First-principles data

Ir3 Ni1 Sb4 Sr2 (P-4m2) by DFT (r2SCAN) → average volume per atom 22 Å3/atom
O7 Se2 V1 Zn1 (P21/c) by r2SCAN+U → electron density-of-states effective mass 3.0 m_e, N_c at 300 K 1.3e+20 cm^-3, energy of the next same-spin conduction band above the lowest conduction band 0.00 eV, energy separation to the opposite-spin conduction band minimum 0.22 eV, hole effective mass 12 m_e, density-of-states mass m_d* for holes 7.3 m_e
BaAl3Ge (I4mm) by DFT (r2SCAN) → mean imaginary part of the interband dielectric function from 800 to 2500 nm 28
BaMg6In2 (P4/mmm) by DFT (r2SCAN) → optical absorption per unit volume of a small spherical particle in water between 400 and 700 nm 14 μm²/μm³, optical absorption per unit volume of a small spherical particle in water between 700 and 1350 nm 3.4 μm²/μm³
Ag2 Ba1 Br8 Ce1 (P-1) by r2SCAN+rVV10 → ⟨q_Bader⟩(Ag) 0.50 e, ⟨q_Bader⟩(Ba) 1.59 e, ⟨q_Bader⟩(Ce) 2.04 e, ⟨q_Bader⟩(Br) -0.58 e
Hf2 Mo1 Pd1 (P4/mmm) by DFT (r2SCAN) → N_5d(E_F) of Hf in states/(eV·Hf atom) 0.47, N_4d(E_F) of Mo in states/(eV·Mo atom) 1.00, N_4d(E_F) of Pd in states/(eV·Pd atom) 0.14
Br3 F1 Mn1 Tl2 (Immm) by r2SCAN+U+rVV10 → V_zz(F) 9.03 ×10²¹ V/m², F quadrupolar asymmetry parameter η_Q 0.04
Ir5 Ta1 Ti4 (P4/mmm) by DFT (r2SCAN) → average volume per atom 15 Å3/atom
Rh3 Y1 (P63/mmc) by DFT (r2SCAN) → ρλ along the worst axis 16.4 ×10⁻¹⁶ Ω m²
Al3 La1 Pd1 (I4mm) by DFT (r2SCAN) → optical absorption per unit volume of a small spherical particle in water between 400 and 700 nm 17 μm²/μm³, optical absorption per unit volume of a small spherical particle in water between 700 and 1350 nm 5.4 μm²/μm³
Ga2 Mg6 Ru1 (P-62m) by DFT (r2SCAN) → V_zz(Ru) 1.80 ×10²¹ V/m², Ru quadrupolar asymmetry parameter η_Q 0.00, unsigned quadrupole coupling constant (QCC) of Ru 20.0 MHz, highest ν_NQR(Ru) 6.01 MHz, V_zz(Ga) 7.21 ×10²¹ V/m², Ga quadrupolar asymmetry parameter η_Q 0.00
MgAl2Te3Se (P1) by hybrid DFT (HSE06) → calculated direct gap E_g^dir 2.97 eV, calculated fundamental gap including spin–orbit effects 2.72 eV, calculated min. direct gap (incl. SOC) 2.72 eV
Mg4NiCu3 (P4/mmm) by DFT (r2SCAN) → ⟨q_Bader⟩(Mg) 1.56 e, ⟨q_Bader⟩(Ni) -1.73 e, ⟨q_Bader⟩(Cu) -1.50 e
Ni2 Sc5 (C2/c) by DFT (r2SCAN) → ⟨q_Bader⟩(Sc) 1.15 e, ⟨q_Bader⟩(Ni) -2.88 e
YNiGaAl3 (Cmcm) by DFT (r2SCAN) → real part of the dielectric constant at a wavelength of 633 nm -0.95, imaginary part of the dielectric constant at a wavelength of 633 nm 24
TaAu3 (P4/mmm) by DFT (r2SCAN) → D(E_F) 0.52 per eV per atom